- Ti₂CoCu₂ in I4/mmm, No. 139: PBEsol theoretical band gap 0.00 eV
- LaAsS in Pnma, No. 62: r2SCAN theoretical band gap 0.00 eV
- sellaite (magnesium fluoride), (001) face, 13.8 Å slab: HSE06 theoretical band gap 8.12 eV; vs experimental value: bulk MgF2 (P42/mnm): band gap 12.2 eV
- Zr₂RhAu₆(001) surface in C2/m, No. 12, 18.7 Å slab: vdW-DF2 theoretical band gap 0.00 eV
- BeCu₃S₄ in P4̄3m, No. 215: LDA theoretical band gap 0.00 eV
- Ga₂Al₅N₇(100) surface in C2/m, No. 12, 9.1 Å slab: HSE12s (remark: doubtful: the cells may differ in a second way, such as a distortion that only some of them made, so their differences needn't come from the stated change) theoretical band gap 3.20 eV
- V₅MoMn₄(101) surface in P4/mmm, No. 123, 11.3 Å slab: HISS theoretical band gap 0.00 eV
- BaCrS2 in P4/nmm, (100) surface, 6.8 Å film: HSE06 (remark: doubtful) theoretical band gap 0.77 eV
- Mg3WN3 in Cmcm: vdW-DF-cx theoretical band gap 0.00 eV
- AuInTe₂ in Pccm, No. 49, sheet, layer number N = 1: rVV10 theoretical band gap 1.48 eV
- Rb₂CaZn₂SeS₃ in Cm, No. 8: DSH theoretical band gap 4.24 eV
- YAu₈Al₂ in C2/m, No. 12: r2SCAN+D3(BJ)-ATM theoretical band gap 0.00 eV